At the PBEsol level, HgZn3Te4 [Amm2, #38] shows a calculated band gap Eg of 0.50 eV.

According to HSE06, ZnSiN2 [R3m, #160] has a calculated band gap Eg of 2.03 eV.